Calculated properties

PBE+U run on Mn2Na2TeO6 in C2/m, #12 finished: unit cell dimension a = 5.621 angstrom, lattice constant b = 9.368 angstrom, c = 5.888 angstrom, interaxial angle β in the conventional cell = 109.3 deg
DFT (LDA) run on SbBN2 in P-6m2 finished: lowest ω_opt(Γ) (< 0 if imaginary) = -226.4 cm-1
DFT (LDA) run on CrCuS2 in R3m, #160, -1% (0001) biaxial strain finished: net magnetic moment μ = 0.74 μB/atom
MACE-MPA-0 (machine-learned potential) run on Ni2CoRu2Si10 in R3m, #160 finished: atomic volume = 14.0 Å³ per atom
DFT-PBE run on Sn2GeSi in R3m, #160 finished: atomic volume = 29.4 Å³ per atom
DFT-r2SCAN run on Cd3MnTe4 in Pmm2 finished: harmonic mean of the directional hole effective masses = 0.297 m0, highest spin magnetic moment among all atomic sites = 4.394 Bohr magnetons
DFT-PBEsol run on ReTaS2Te2 in Imm2, #44 finished: calculated Eg = 0.00 eV
DFT-PBEsol run on FeMn2Te3 in R-3c, #167, -3% (0001) biaxial strain finished: (0001) out-of-plane strain = 1.359 %
PBE0 run on 4H-Ge, biaxially strained by -4.5% in the (0001) plane, cell otherwise fixed finished: calculated minimum vertical band gap = 1.575 eV
DFT-PBE run on CuCdS2 in P-4m2, at 2 GPa finished: calculated Eg = 0.00 eV
DFT-PBE run on hexagonal Na3Sb (remark: without LO-TO splitting) finished: top zone-centre optical mode = 207 cm-1
r2SCAN+D3(BJ) run on CdZn5SeTe5 in P3m1 finished: electron band mass = 0.15 m0